GaZnAgS3 (010) surface (Cm), atoms: as cut by band alignment in G0W0 (on r2SCAN's bands) => ionisation energy by G0W0 5.93 eV, electron affinity by G0W0 3.78 eV
Ca4N2S (001) surface (Pnma) by band alignment in G0W0 (on r2SCAN's bands) => ionisation energy by G0W0 3.42 eV, electron affinity by G0W0 0.19 eV
2H-SiC (P63mc), (10-10) surface by band alignment in G0W0 (on r2SCAN's bands) => ionisation energy by G0W0 6.69 eV, electron affinity by G0W0 at the most stable face 3.19 eV; vs observed: SiC (6H, P63mc): electron affinity = 3.8 eV; SiC (cubic, F-43m): ionisation energy = 7 eV (photoemission threshold)
Bi3SbTe6 (10-2) surface (P2_1/m) by band alignment in G0W0 (on r2SCAN's bands) => ionisation energy by G0W0 5.67 eV, electron affinity by G0W0 at the most stable face 4.67 eV
CdHgMg2Se4 (001) surface (I-42m) by band alignment in G0W0 (on r2SCAN's bands) => ionisation energy by G0W0 6.97 eV, electron affinity by G0W0 at the most stable face 4.59 eV
Ga5AgSe8 (001) surface (P-42m) by band alignment in G0W0 (on r2SCAN's bands) => ionisation energy by G0W0 6.05 eV, electron affinity by G0W0 at the most stable face 4.31 eV
TiBi2O5 (310) surface (Cmc2_1) by band alignment in G0W0 (on r2SCAN's bands) => ionisation energy by G0W0 7.95 eV, electron affinity by G0W0 at the most stable face 3.68 eV
brownmillerite-type dicalcium aluminate (010) surface by band alignment in G0W0 (on r2SCAN's bands) => ionisation energy by G0W0 8.05 eV, electron affinity by G0W0 1.63 eV
SbSiTe3 (0001) surface (R-3) by band alignment in G0W0 (on r2SCAN's bands) => ionisation energy by G0W0 5.13 eV, electron affinity by G0W0 4.29 eV
Ga2GeTe (110) surface (I-42d) by band alignment in G0W0 (on r2SCAN's bands) => ionisation energy by G0W0 5.38 eV, electron affinity by G0W0 at the most stable face 4.20 eV
SiTe (silicon monotelluride) (Cmc2_1), (010) slab by band alignment in G0W0 (on r2SCAN's bands) => ionisation energy by G0W0 5.32 eV, electron affinity by G0W0 4.19 eV, barrier for holes from CdTe by G0W0 at the most stable face -0.98 eV, limiting barrier from CdTe by G0W0 -0.98 eV, barrier for electrons from CdTe by G0W0 at the most stable face 0.30 eV
wurtzite lithium bromide (10-10) surface by band alignment in G0W0 (on r2SCAN's bands) => ionisation energy by G0W0 9.52 eV, electron affinity by G0W0 at the most stable face 1.50 eV
MgZrB2O6 (01-12) surface (R-3) by band alignment in G0W0 (on r2SCAN's bands) (remark: about 0.7 eV less on a face of like energy) => ionisation energy by G0W0 9.84 eV, electron affinity by G0W0 at the most stable face 2.59 eV
InGeTe3 (0001) surface (R-3) by band alignment in G0W0 (on r2SCAN's bands) => ionisation energy by G0W0 6.10 eV, electron affinity by G0W0 at the most stable face 4.87 eV
NaSbF6 (sodium hexafluoroantimonate) (Fm-3m), (100) slab by band alignment in G0W0 (on r2SCAN's bands) => ionisation energy by G0W0 13.66 eV, electron affinity by G0W0 at the most stable face 2.57 eV
MgSnO3 (magnesium metastannate) (Cmcm), (001) slab by band alignment in G0W0 (on r2SCAN's bands) (remark: from the mean of two faces 1.0 eV apart; about 0.5 eV more on a face of like energy; the crystal distorts in a learned potential) => ionisation energy by G0W0 9.27 eV, electron affinity by G0W0 at the most stable face 4.72 eV
SbTeS2 (011) surface (P1), atoms: as cut by band alignment in G0W0 (on r2SCAN's bands) => ionisation energy by G0W0 6.32 eV, electron affinity by G0W0 5.09 eV
Sn2Sb2Te5 (0001) surface (P-3m1) by band alignment in G0W0 (on r2SCAN's bands) => ionisation energy by G0W0 5.03 eV, electron affinity by G0W0 at the most stable face 4.54 eV
PbSnTe2 (P4/mmm), (001) surface by band alignment in G0W0 (on r2SCAN's bands) => ionisation energy by G0W0 4.37 eV, electron affinity by G0W0 at the most stable face 4.07 eV
TlCl (thallium chloride) (Cmcm), (010) slab by band alignment in G0W0 (on r2SCAN's bands) => ionisation energy by G0W0 6.67 eV, electron affinity by G0W0 at the most stable face 2.59 eV
Li2C2O2N8·4H2O (10-1) surface (P-1) by band alignment in G0W0 (on r2SCAN's bands) => ionisation energy by G0W0 8.07 eV, electron affinity by G0W0 at the most stable face 2.16 eV
Zn2SiO4 (zinc silicate) (I-42d), (110) slab by band alignment in G0W0 (on r2SCAN's bands) (remark: about 1.3 eV less on a face of like energy) => ionisation energy by G0W0 9.83 eV, electron affinity by G0W0 at the most stable face 4.10 eV
MgTeO4 (011) surface (P2_1/c) by band alignment in G0W0 (on r2SCAN's bands) => ionisation energy by G0W0 9.75 eV, electron affinity by G0W0 5.56 eV
GaS (R-3m), (0001) surface by band alignment in G0W0 (on r2SCAN's bands) => ionisation energy by G0W0 6.62 eV, electron affinity by G0W0 3.88 eV, barrier for holes from GaAs by G0W0 at the most stable face 0.88 eV, limiting barrier from GaAs by G0W0 0.28 eV, barrier for electrons from GaAs by G0W0 at the most stable face 0.28 eV; vs observed: GaS (P63/mmc): ionisation energy = 6.5 eV
Bi2SrTe4 (0001) surface (R-3m) by band alignment in G0W0 (on r2SCAN's bands) => ionisation energy by G0W0 5.91 eV, electron affinity by G0W0 at the most stable face 4.69 eV
BaSrTi2O6 (BST50) (Fm-3m), (100) slab by G₀W₀@r2SCAN, with the vacuum from r2SCAN (remark: from the mean of two faces 3.5 eV apart; the crystal distorts in a learned potential) => ionisation energy by G0W0 5.83 eV, electron affinity by G0W0 2.41 eV
CuPt-ordered GaAs0.5P0.5 (11-20) surface (R3m) by band alignment in G0W0 (on r2SCAN's bands) => ionisation energy by G0W0 5.87 eV, electron affinity by G0W0 3.77 eV, margin for making hydrogen at pH 7 by G0W0 0.26 eV, margin for making oxygen at pH 7 by G0W0 0.62 eV, limiting margin for splitting neutral water by G0W0 at the most stable face 0.26 eV